First-principles data

Compound & Space group & Method & Remark & Energy of mixing from Ni3In and Co3In in the Pm-3m structure [meV/atom] \\
\hline
In2Ni5Co & I4/mmm & HSE06 & doubtful: it includes the strain energy of another functional's geometry & 19.09 \\